DFT results

compound & space group & system & theory & remark & result \\
\hline
bulk fcc Ag without defects & - & 0 K tension perpendicular to (111), fixed in-plane lattice, zero shear, smallest oriented cell, no slip possible & DFT (PBEsol) & not checked against measurements & ideal tensile strength (maximum normal stress) 15.4 GPa \\
Cu (copper) & #225 & ordered Zr-for-Cu substitution (1 per 16 Cu sites), neutral Cu$_{15}$Zr cell with Fmmm symmetry, [110] tension, lateral contraction and shears free to relax & DFT (PBEsol) & not checked against measurements; earlier instabilities weren't tested & ideal tensile strength σ$_{ideal}$ at the first Cauchy stress maximum 3.77 GPa; engineering strain corresponding to the ideal tensile strength 6.2 %; Δσ$_{ideal}$/σ$_{ideal}$(pure host) -33.5 % \\
WC (tungsten carbide) & #187 & WC-type, uniaxial tension along [2$\bar{1}$$\bar{1}$3], other stress components relaxed & DFT (r2SCAN) & this method missed its lab check; in r2SCAN an instability sets in before the peak & ideal tensile strength σ$_{ideal}$ at the first Cauchy stress maximum 60.3 GPa; σ$_{ideal}$/E 0.082 \\
Ni$_{3}$Si (trinickel silicide) & #221 & L1_2 structure, uniaxial tension along [100], all other stress components relaxed & DFT (r2SCAN) & this method missed its lab check; run without spin, though a magnetic state lies lower at the highest stress; in r2SCAN an instability sets in before the peak & ideal tensile strength σ$_{ideal}$ at the first Cauchy stress maximum 43.6 GPa; σ$_{ideal}$/E 0.186 \\
BeTe (beryllium telluride) & #216 & under uniaxial tension along [111], all other stress components relaxed & DFT (r2SCAN) & this method missed its lab check & ideal tensile strength σ$_{ideal}$ at the first Cauchy stress maximum 9.76 GPa; σ$_{ideal}$/E 0.081 \\
NaCl (sodium chloride) & #225 & under uniaxial tension along [100], all other stress components relaxed & DFT (PBEsol) & the same calculation in r2SCAN missed its lab check; in r2SCAN an instability sets in before the peak & ideal tensile strength σ$_{ideal}$ at the first Cauchy stress maximum 2.83 GPa \\
VN (vanadium nitride) & #225 & under uniaxial tension along [100], all other stress components relaxed & RPBE & the same calculation in r2SCAN missed its lab check; in r2SCAN the structure is unstable, or nearly so, even before it's strained; earlier instabilities weren't tested & ideal tensile strength σ$_{ideal}$ at the first Cauchy stress maximum 26.8 GPa \\
Hf (hafnium) & #194 & under uniaxial tension along [2$\bar{1}$$\bar{1}$0], all other stress components relaxed & DFT (r2SCAN) & this method missed its lab check & ideal tensile strength σ$_{ideal}$ at the first Cauchy stress maximum 6.87 GPa; σ$_{ideal}$/E 0.043 \\
Ge & Fd-3m & ordered alloy with In on 1 of 16 Ge sites, neutral Ge15In cell of symmetry F-43m, in tension along [111], other stresses relaxed & RPBE & not checked against measurements; earlier instabilities weren't tested & ideal tensile strength σ$_{ideal}$ at the first Cauchy stress maximum 9.42 GPa; engineering strain corresponding to the ideal tensile strength 16.2 %; Δσ$_{ideal}$/σ$_{ideal}$(pure host) -13.6 % \\
BaF$_{2}$ (barium fluoride) & #225 & CaF2 prototype, tensile axis ∥ [111], all other σ$_{ij}$ = 0 & DFT (PBEsol) & the same calculation in r2SCAN missed its lab check & ideal tensile strength σ$_{ideal}$ at the first Cauchy stress maximum 5.62 GPa \\
V$_{2}$AlC (vanadium aluminum carbide) & #194 & MAX structure, stretched along [0001] with every other stress component held at zero & DFT (r2SCAN) & this method missed its lab check & ideal tensile strength σ$_{ideal}$ at the first Cauchy stress maximum 34.6 GPa; σ$_{ideal}$/E 0.117 \\
MgAl$_{2}$O$_{4}$ (magnesium aluminate) & #227 & spinel-type structure, tensile loading in the [100] direction, remaining stresses relaxed to zero & DFT (r2SCAN) & this method missed its lab check; in r2SCAN an instability sets in before the peak & ideal tensile strength σ$_{ideal}$ at the first Cauchy stress maximum 26.1 GPa; σ$_{ideal}$/E 0.153 \\
Be1 Cu1 & #221 & under uniaxial tension along [110], all other stress components relaxed & RPBE & the same calculation in r2SCAN missed its lab check; in r2SCAN an instability sets in before the peak & ideal tensile strength σ$_{ideal}$ at the first Cauchy stress maximum 25.7 GPa \\
InAs & F-43m & under a constant hydrostatic pressure of 4 GPa, in tension along [100], other stresses relaxed, stress and strain counted from the hydrostatic state & HSE06 on r2SCAN geometries & not checked against measurements; in r2SCAN an instability sets in before the peak & ideal strength in tension, estimated at the strain where the r2SCAN stress peaks 18.2 GPa \\
Mo (molybdenum) & #229 & ordered La-for-Mo substitution (1 per 16 Mo sites), neutral Mo$_{15}$La supercell, space group Pm-3m, uniaxial tension along [100], transverse stresses relaxed & DFT (r2SCAN) & not checked against measurements; earlier instabilities weren't tested & ideal tensile strength σ$_{ideal}$ at the first Cauchy stress maximum 24.0 GPa; engineering strain corresponding to the ideal tensile strength 10.5 %; Δσ$_{ideal}$/σ$_{ideal}$(pure host) -24.0 % \\
InP (indium phosphide) & #216 & ordered N-for-P substitution (1 per 8 P sites), charge-neutral In$_{8}$P$_{7}$N cell with F$\bar{4}$3m symmetry, under [111] uniaxial tensile stress, remaining stresses zero & DFT (PBEsol) & not checked against measurements; the functionals may not fail in the same way; earlier instabilities weren't tested; the crystal gives way abruptly & ideal tensile strength σ$_{ideal}$ at the first Cauchy stress maximum 10.6 GPa; engineering strain corresponding to the ideal tensile strength 11.6 % \\
Ni2Al3 & P-3m1 & D513 structure, in tension along [2-1-10], other stresses relaxed & DFT (r2SCAN) & this method missed its lab check; in r2SCAN an instability sets in before the peak & ideal tensile strength σ$_{ideal}$ at the first Cauchy stress maximum 27.4 GPa; σ$_{ideal}$/E 0.115 \\
W (tungsten) & #229 & ordered Se-for-W substitution (1 per 16 W sites), neutral W$_{15}$Se supercell, space group Pm-3m, uniaxial tension along [100], transverse stresses relaxed & DFT (PBEsol) & not checked against measurements; earlier instabilities weren't tested & ideal tensile strength σ$_{ideal}$ at the first Cauchy stress maximum 25.1 GPa; engineering strain corresponding to the ideal tensile strength 13.4 %; Δσ$_{ideal}$/σ$_{ideal}$(pure host) -15.8 % \\
Al$_{3}$Sc (scandium trialuminide) & #221 & L1_2 structure, uniaxial tension along [221], all other stress components relaxed & DFT (PBEsol) & the same calculation in r2SCAN missed its lab check & ideal tensile strength σ$_{ideal}$ at the first Cauchy stress maximum 11.8 GPa \\
SiC (silicon carbide) & #186 & 6H, uniaxial tensile stress along [2$\bar{1}$$\bar{1}$0] & DFT (PBEsol) & the same calculation in r2SCAN missed its lab check & ideal tensile strength σ$_{ideal}$ at the first Cauchy stress maximum 55.0 GPa \\
SrF2 & Fm-3m & fluorite-type structure, in tension along [111], other stresses relaxed & DFT (r2SCAN) & this method missed its lab check & ideal tensile strength σ$_{ideal}$ at the first Cauchy stress maximum 7.15 GPa; σ$_{ideal}$/E 0.083 \\
NbAl$_{3}$ (niobium trialuminide) & #139 & D0₂₂ type, tensile loading along [100] superimposed on 8 GPa hydrostatic pressure held fixed, remaining stresses relaxed, stress and strain referred to the pressurized reference state & RPBE & not checked against measurements; in r2SCAN an instability sets in before the peak & ideal tensile strength σ$_{ideal}$ at the first Cauchy stress maximum 24.1 GPa; engineering strain corresponding to the ideal tensile strength 14.5 % \\
Al1 C1 Ti2 & #194 & MAX structure, stretched along [10$\bar{1}$0] with every other stress component held at zero & DFT (PBEsol) & the same calculation in r2SCAN missed its lab check; in r2SCAN an instability sets in before the peak & ideal tensile strength σ$_{ideal}$ at the first Cauchy stress maximum 30.6 GPa \\
Ge$_{3}$N$_{4}$ (germanium nitride) & #176 & structure type β-Si$_{3}$N$_{4}$, tensile axis ∥ [2$\bar{1}$$\bar{1}$0], other σ$_{ij}$ = 0 & RPBE & the same calculation in r2SCAN missed its lab check; the crystal gives way abruptly & ideal tensile strength σ$_{ideal}$ at the first Cauchy stress maximum 31.3 GPa \\